Calculated properties

compound, space group, system, functional, remark, result
ε-O5PV, Cc, -, DFT (r2SCAN), -, m*_pol (electron) 6.5 m₀
ordered Ba0.25Sr0.75O, Cmmm, "vanadium replacing Sr, 2b site (0.5, 0, 0)", r2SCAN with HSE06 band edges, -, (2+/+) CTL below the CBM 1.20 eV; (+/0) CTL below the CBM 0.81 eV
Ca2FePt3Si4, P-4m2, -, DFT (r2SCAN), -, electric field gradient V_zz at Fe 0.96 ×10²¹ V/m²
Cu3AuSn, P213, 197Au Mössbauer spectrum, DFT (r2SCAN), -, Au quadrupole splitting -0.17 mm/s; electric field gradient V_zz at Au -1.64 ×10²¹ V/m²; η_Q(Au) 0.00
AuBa2Ge3Zn4, P-4m2, -, DFT (r2SCAN), -, shear modulus of elasticity 20.0 GPa; Young's modulus 54.0 GPa; universal elastic anisotropy (A_U) 0.58
ordered BaTe0.5Se1.5, Immm, conduction electrons, HSE06 with spin–orbit coupling, -, Seebeck coefficient at 600 K and a carrier concentration of 1e+21 cm⁻³ 0 μV/K
ScSe2, C2/m, "As on Se's site, site 4i at 0.46 0 0.79", hybrid DFT (HSE06), -, (0/−) CTL above the VBM 0.71 eV; (0/−) CTL below the CBM 0.19 eV
Ag2BaO4, I41/a, free holes, HSE06 with spin–orbit coupling, "The holes are so heavy that they may hop rather than move in bands, which the calculation assumes", Seebeck coefficient at room temperature and a carrier concentration of 1e+18 cm⁻³ 797 μV/K; Seebeck coefficient at room temperature and a carrier concentration of 1e+19 cm⁻³ 598 μV/K; Seebeck coefficient at room temperature and a carrier concentration of 1e+20 cm⁻³ 400 μV/K; Seebeck coefficient at room temperature and a carrier concentration of 1e+21 cm⁻³ 205 μV/K
ZrNi2Au, I-4m2, -, DFT (r2SCAN), -, electric field gradient V_zz at Au -0.46 ×10²¹ V/m²; η_Q(Au) 0.00
AlCdSSb, R3m, S vacancy defect, DD-RSH-CAM, -, (2+/0) CTL above the VBM 0.24 eV; (2+/0) CTL below the CBM 1.02 eV
Au2YZn6, P4/mmm, 197Au Mössbauer spectroscopy, DFT (r2SCAN), -, Au quadrupole splitting -1.73 mm/s; electric field gradient V_zz at Au -16.4 ×10²¹ V/m²; η_Q(Au) 0.00
Ag2AuBaBr8, P-1, -, r2SCAN+rVV10, -, electric field gradient V_zz at Au 6.70 ×10²¹ V/m²; η_Q(Au) 0.68; Au quadrupolar coupling constant C_Q (absolute value) 88.6 MHz; highest pure quadrupole resonance frequency of gold 47.6 MHz
Al5CrIr, P4/mmm, -, r2SCAN with spin–orbit coupling, -, chromium orbital moment m_orb for S ∥ c 0.015 μB; iridium orbital moment m_orb for S ∥ c 0.015 μB; chromium orbital moment m_orb for S ∥ a 0.010 μB; iridium orbital moment m_orb for S ∥ a 0.005 μB
orthorhombic Bi2GeO5(110) covered by hexagonal Ru(10-10), -, -, r2SCAN+rVV10 with HSE06 band edges, this method failed a lab check: a barrier's change between two metals on one substrate, Schottky barrier height for electrons 0.79 eV
CuHfIr, Cmcm, -, DFT (r2SCAN), -, Ir quadrupolar coupling constant C_Q (absolute value) 184 MHz; highest pure quadrupole resonance frequency of iridium 92.0 MHz
FrO4PtRb2, Immm, -, r2SCAN with spin–orbit coupling, -, platinum orbital moment m_orb for S ∥ a -0.002 μB; oxygen orbital moment m_orb for S ∥ a 0.029 μB; orbital magnetic moment of oxygen with spins along the b axis 0.001 μB
Ni2Ir, Immm, -, DFT (r2SCAN), -, first (lowest) plasmon energy 23.96 eV
AsBa2BiCa2O, I4mm, -, HSE06 with spin–orbit coupling, -, intrinsic Seebeck coefficient at room temperature -17 μV/K; intrinsic Seebeck coefficient at 600 K -9 μV/K
ZnInF6, R-3, -, DFT (r2SCAN), -, Zn c-axis RMS displacement at 298 K 0.087 Å; Zn RMS displacement ⊥ c at 298 K 0.096 Å; In c-axis RMS displacement at 298 K 0.089 Å; In RMS displacement ⊥ c at 298 K 0.101 Å; F c-axis RMS displacement at 298 K 0.132 Å; F RMS displacement ⊥ c at 298 K 0.128 Å
Cs3I9Mo2, P63/mmc, -, r2SCAN with spin–orbit coupling, -, magnetocrystalline anisotropy constant 0.0063 MJ/m³; magnetocrystalline anisotropy energy 0.012 meV per magnetic atom
tetragonal CdGeAs2(100)/orthorhombic FeSe2(101) junction, -, -, r2SCAN+rVV10 with HSE06 band edges, -, valence band offset of CdGeAs2 with respect to FeSe2 0.42 eV; conduction band offset of CdGeAs2 with respect to FeSe2 -0.69 eV
BaO6Sb2, P-31m, "C replacing O, under the most favorable growth conditions for the defect", r2SCAN with HSE06 band edges, -, ΔE_f(q = +4) with the Fermi energy at the VBM -2.62 eV; ΔE_f(q = +3) with the Fermi energy at the VBM -1.53 eV; ΔE_f(q = +2) with the Fermi energy at the VBM -0.49 eV
Fe3Se4V, P-4, -, DFT (r2SCAN), -, Weiss temperature 27 K
Al2CoNi, P4/mmm, -, DFT (r2SCAN), -, color parameter b* 0.00
Ba3Mn2S7, I4/mmm, -, r2SCAN with spin–orbit coupling, -, magnetocrystalline anisotropy constant -0.31 MJ/m³; magnetocrystalline anisotropy energy -0.27 meV per magnetic atom
AgB9BaO15, R3c, T = 300 K, DFT (r2SCAN), -, κ_L along c in a single 100 nm grain 3.5 W/(m·K)
AgBa2PtZn, P21/m, -, DFT (r2SCAN), -, electric field gradient V_zz at Pt 25.2 ×10²¹ V/m²; η_Q(Pt) 0.44; η_Q(Ag) 0.07
terlinguaite (ClHg2O), -, -, r2SCAN with spin–orbit coupling, -, intrinsic carrier concentration n_i at T = 900 K 9.4e+14 cm⁻³
MnRu3Zr4, P4/mmm, -, r2SCAN with spin–orbit coupling, -, magnetocrystalline anisotropy constant -0.19 MJ/m³; magnetocrystalline anisotropy energy -0.16 meV per magnetic atom
cubic PbS(100)/cubic CdSe(110) junction, -, -, r2SCAN+rVV10 with HSE06 band edges, this method missed its lab check, conduction band offset of PbS with respect to CdSe -0.42 eV
Ba3Au2, R-3m, 197Au Mössbauer spectrum, r2SCAN+rVV10, -, Au quadrupole splitting 0.14 mm/s; electric field gradient V_zz at Au 1.36 ×10²¹ V/m²; η_Q(Au) 0.00
LaIrF7, P21/c, -, DFT (r2SCAN), -, magnitude of the Ir spin magnetic moment with spin-orbit coupling 0.05 μB